We ran DFT-PBEsol on SrMnAs (P4/nmm) (at 4.5 GPa) and found that its D(E) averaged from about 0.2 eV below to about 0.2 eV above E_F is 0.449 states/eV per atom, its spin polarisation in the vicinity of the Fermi level is -33.56 %, its Hill-averaged shear modulus G_H is 30.14 GPa, its Hill Young's modulus E_H is 74.21 GPa, its second-order elastic constant C11 is 135.7 GPa and its second-order elastic constant C12 is 74.60 GPa.
When tetragonal RhCu₃ (I4/mmm) (+3.6% [100]/[001] shear strain) is calculated with DFT-PBEsol, the D(E) averaged from about 0.2 eV below to about 0.2 eV above E_F is 0.705 states/eV per atom, the mean carrier speed at the Fermi energy is 2.173 10⁵ m/s, the strain energy is 4.872 meV per atom and the shear component of the stress tensor is 3.562 GPa.
We ran HSE12 on orthorhombic ordered Hf₀.₅Zr₁.₅MoSi₂ (Amm2) (-1% isotropic strain within the (001) plane) and found that its D(E) averaged from about 0.2 eV below to about 0.2 eV above E_F is 0.230 states/eV per atom, its strain energy is 3.926 meV per atom and its average of the two in-plane principal stresses (tension taken as positive) is -3.800 GPa.
We ran DFT-HSE06 on rhombohedral ordered Ti₀.₅Hf₀.₅N (R-3m) (external pressure of 8 GPa) and found that its D(E) averaged from about 0.2 eV below to about 0.2 eV above E_F is 0.297 states/eV per atom and its mean carrier speed at the Fermi energy is 8.210 10⁵ m/s.
When tetragonal Nb₅Ni₂ (I4/mmm) (external pressure of 16 GPa) is calculated with DFT-HSE06, the D(E) averaged from about 0.2 eV below to about 0.2 eV above E_F is 0.724 states/eV per atom.
When cubic Cr₃Co (Pm-3n) (+1.6% strain along [001], no Poisson relaxation) is calculated with HSEsol, the D(E) averaged from about 0.2 eV below to about 0.2 eV above E_F is 0.399 states/eV per atom, the spin polarisation in the vicinity of the Fermi level is 43.99 % and the largest local magnetic moment (spin contribution) is 1.927 μB.
When tetragonal CoIr₂Zn (P4mm) is calculated with DFT-PBEsol, the D(E) averaged from about 0.2 eV below to about 0.2 eV above E_F is 0.909 states/eV per atom, the mean carrier speed at the Fermi energy is 3.243 10⁵ m/s, the spin polarisation in the vicinity of the Fermi level is -0.44 %, the largest local magnetic moment (spin contribution) is 1.049 μB, the E_MCA (positive: easy axis, negative: easy plane) is 0.291 meV per atom and the uniaxial magnetocrystalline anisotropy constant K_u (positive for easy axis) is 3.603 MJ/m³.
We ran DFT-r2SCAN on tetragonal HfNi₂Si₂ (I4/mmm) (uniaxially strained by +0.75% along [100]) and found that its D(E) averaged from about 0.2 eV below to about 0.2 eV above E_F is 0.479 states/eV per atom, its strain energy is 0.375 meV per atom and its uniaxial normal stress (compression negative) is 1.383 GPa.